Simulation summary

## CoAl2 in P-3m1, FM
DFT-PBEsol results
magnetic moment: 0.11 μ_B/atom